At the PBEsol level, Hg substituting for Ga (site 2 of 3) in Ca2Ir3ZnGa4 (P-4m2) (1 in 16) shows a substitution energy of 1.65 eV. At the r2SCAN level, the LaYbO₃ (100) surface (#62) (12.0 Å slab) shows a mean distance to the nearest neighbour of 2.219 Å, a distance between the film's outermost nuclei of 10.58 Å and a shortest distance between two atoms of 2.112 Å. At the vdW-DF-cx level, Sb_Al in wurtzite AlN (#186) (substituted fraction x = 1/36) (remark: doubtful: it includes the strain energy of another functional's geometry) shows a substitution energy of 7.00 eV. According to HSE06, the ordered Hg₀.₂₅Zn₀.₇₅Te (010) surface (#8) (4.4 Å slab) has a calculated smallest direct gap of 2.769 eV. According to MS0, the (001) surface of Cu4ZrS4 (I-42m) (10.7 Å film) has an ionization potential of 5.86 eV. At the r2SCAN level, Srᵢ× in Sr₄RuFeO₈ (#65) (relative to the pure elements, supercell of 28 atoms) shows a formation energy of 1.09 eV. At the PBEsol level, the (110) surface of RhSn4 (Ccce) (11.1 Å film) shows a surface energy of 0.85 J/m². At the PET-OMat-S (machine-learned potential) level, Fe3Co2Pt7Ni2 (P4/mmm) shows a formation energy of -0.16 eV per atom.